Simulation summary

r2SCAN predicts that Mn5B3 [I4/mcm] has a mass per unit volume of 7.00 g cm⁻³, an energy above the convex hull of competing phases of 42 meV/atom, a crystal binding energy relative to isolated atoms of 4.65 eV atom⁻¹ and a DOS at E_F of 0.39 per eV per atom. r2SCAN gives Li2SnSe3 [Cc] a mass per unit volume of 3.97 g cm⁻³, an energy above the convex hull of competing phases of -17 meV/atom and a crystal binding energy relative to isolated atoms of 3.30 eV atom⁻¹. Experimentally, Li2SnSe3 (monoclinic) has a density of 4.078 g/cm³ (single crystal, calculated from X-ray cell). r2SCAN gives SrCu6As4 [I4/mmm] a mass per unit volume of 6.94 g cm⁻³, an energy above the convex hull of competing phases of 21 meV/atom, a crystal binding energy relative to isolated atoms of 3.59 eV atom⁻¹ and a DOS at E_F of 0.32 per eV per atom. r2SCAN+U gives NiAsO3 [P-31m] a mass per unit volume of 4.80 g cm⁻³ and an energy above the convex hull of competing phases of 89 meV/atom. r2SCAN gives Cs2RuO4 (cesium ruthenate(VI)) [Pnma] a mass per unit volume of 4.51 g cm⁻³ and a crystal binding energy relative to isolated atoms of 4.21 eV atom⁻¹. r2SCAN+U+rVV10 gives CuMo2O7 [P2/c] a mass per unit volume of 4.12 g cm⁻³ and an energy above the convex hull of competing phases of 88 meV/atom. r2SCAN predicts that AlSiSe [R-3m] has a mass per unit volume of 3.07 g cm⁻³, an energy above the convex hull of competing phases of -25 meV/atom and a crystal binding energy relative to isolated atoms of 4.18 eV atom⁻¹. PBEsol predicts that YGe3 [Cmcm] has a mass per unit volume of 6.36 g cm⁻³, an energy above the convex hull of competing phases of -2 meV/atom and a DOS at E_F of 0.30 per eV per atom. r2SCAN gives Na3BS3 (sodium orthothioborate) [C2/c] a mass per unit volume of 2.04 g cm⁻³, an energy above the convex hull of competing phases of -64 meV/atom and a crystal binding energy relative to isolated atoms of 3.74 eV atom⁻¹. r2SCAN+rVV10 gives Sr4Bi2O [I4mm] a mass per unit volume of 5.96 g cm⁻³, an energy above the convex hull of competing phases of -72 meV/atom and a crystal binding energy relative to isolated atoms of 3.98 eV atom⁻¹. r2SCAN predicts that SrCaGe [Pnma] has a mass per unit volume of 3.64 g cm⁻³, an energy above the convex hull of competing phases of -32 meV/atom and a crystal binding energy relative to isolated atoms of 3.32 eV atom⁻¹. r2SCAN gives Na2CoO3 [Cmc21] a mass per unit volume of 3.04 g cm⁻³, an energy above the convex hull of competing phases of 19 meV/atom and a crystal binding energy relative to isolated atoms of 4.01 eV atom⁻¹.